Calculated properties

LiMnVO₄ (space group Cmcm), gap: own, wavelength: 589, thickness: 500 by r2SCAN+U with independent particles and r2SCAN+U's gap -> high-frequency dielectric constant ε_∞ in the independent-particle approximation 4.91
Li₂ZnSiS₄ (space group I4̄), gap: HSE06, wavelength: 1030, thickness: 500 by r2SCAN+rVV10 with independent particles and HSE06's gap -> high-frequency dielectric constant ε_∞ in the independent-particle approximation 4.51
RbLaTe₄ (space group P4/nbm), gap: HSE06, wavelength: 589, thickness: 500 by r2SCAN+rVV10 with independent particles and HSE06's gap -> high-frequency dielectric constant ε_∞ in the independent-particle approximation 8.27
Ba2VSeS4 (space group P-1), gap: HSE06, wavelength: 589, thickness: 500 by r2SCAN+rVV10 with independent particles and HSE06's gap -> high-frequency dielectric constant ε_∞ in the independent-particle approximation 6.24
AlSn₂PO₆ (space group P3̄1c), gap: HSE06, wavelength: 589, thickness: 500 by r2SCAN+rVV10 with independent particles and HSE06's gap -> high-frequency dielectric constant ε_∞ in the independent-particle approximation 4.32
PbCO3 (space group R3m), gap: own, wavelength: 589, thickness: 500 by r2SCAN+rVV10 with independent particles and r2SCAN+rVV10's gap -> high-frequency dielectric constant ε_∞ in the independent-particle approximation 4.35
TlMgPS₄ (space group I222), gap: HSE06, wavelength: 589, thickness: 500 by r2SCAN+rVV10 with independent particles and HSE06's gap -> high-frequency dielectric constant ε_∞ in the independent-particle approximation 4.95
Rb₂NaMoF₆ (space group Fm3̄m), gap: HSE06, wavelength: 589, thickness: 500 by r2SCAN with independent particles and HSE06's gap -> high-frequency dielectric constant ε_∞ in the independent-particle approximation 2.24
Pm2O3 (space group C2/m), gap: HSE06, wavelength: 589, thickness: 500 by PBE with independent particles and HSE06's gap -> high-frequency dielectric constant ε_∞ in the independent-particle approximation 4.22
Pb(OH)2 (space group Pna21), gap: HSE06, wavelength: 589, thickness: 500 by r2SCAN+rVV10 with independent particles and HSE06's gap -> high-frequency dielectric constant ε_∞ in the independent-particle approximation 3.91
LuBiO₃ (space group Pnma), gap: HSE06, wavelength: 589, thickness: 500 by r2SCAN with independent particles and HSE06's gap -> high-frequency dielectric constant ε_∞ in the independent-particle approximation 5.20
Pd3SeS3Cl2 (space group Cm), gap: HSE06, wavelength: 2000, thickness: 500 by r2SCAN+rVV10 with independent particles and HSE06's gap -> high-frequency dielectric constant ε_∞ in the independent-particle approximation 9.83
BaPb(CO₃)₂ (space group Pm), gap: HSE06, wavelength: 589, thickness: 500 by r2SCAN+rVV10 with independent particles and HSE06's gap -> high-frequency dielectric constant ε_∞ in the independent-particle approximation 3.37
ThTeI₂ (space group C2/m), gap: HSE06, wavelength: 589, thickness: 500 by r2SCAN+D4 with independent particles and HSE06's gap -> high-frequency dielectric constant ε_∞ in the independent-particle approximation 6.98
AlSiTe3 (space group R-3), gap: HSE06, wavelength: 589, thickness: 500 by r2SCAN+rVV10 with independent particles and HSE06's gap -> high-frequency dielectric constant ε_∞ in the independent-particle approximation 9.92
B-type Dy₂O₃, gap: HSE06, wavelength: 589, thickness: 500 by PBE with independent particles and HSE06's gap -> high-frequency dielectric constant ε_∞ in the independent-particle approximation 4.02 [observed: Dy2O3 (phase not stated): electronic permittivity = 3.42 (optical-region permittivity, evaporated thin film, amorphous or polycrystalline)]